trigonal ordered In0.5Al0.5P (space group No. 156), +3% axial strain in the [1-100] direction by DFT (PBEsol) → harmonic average of the effective mass of holes over crystal directions 0.257 m_e, E_strain 6.311 meV per atom, uniaxial stress σ (positive in tension) 3.068 GPa
tetragonal SnTiPbSrO6 (space group No. 99), in the unit cell of BaSrTiSnO6 by DFT (PBEsol) (remark: doubtful) → harmonic average of the effective mass of holes over crystal directions 1.450 m_e
tetragonal ordered ZrGe0.5Si0.5O4 (space group No. 82), (100) in-plane biaxial strain of +2% by DFT (PBEsol) → harmonic average of the effective mass of holes over crystal directions 1.448 m_e
orthorhombic indium niobate (InNbO4) (space group No. 65) by DFT-LDA → harmonic average of the effective mass of holes over crystal directions 1.915 m_e
c-boron phosphide by GFN1-xTB (tight binding) → harmonic average of the effective mass of holes over crystal directions 0.236 m_e
cubic ordered Sr0.5Ca0.5Hf0.5Zr0.5O3 (space group No. 216), under an applied pressure of 12 GPa by DFT (PBEsol) (remark: doubtful) → harmonic average of the effective mass of holes over crystal directions 1.183 m_e
tetragonal rubidium tetrafluoromanganate(II) (Rb2MnF4) (space group No. 139) by DFT (PBEsol) (remark: doubtful) → harmonic average of the effective mass of holes over crystal directions 7.424 m_e
thortveitite-type indium germanate (space group No. 12) by DFT (PBEsol) → harmonic average of the effective mass of holes over crystal directions 1.203 m_e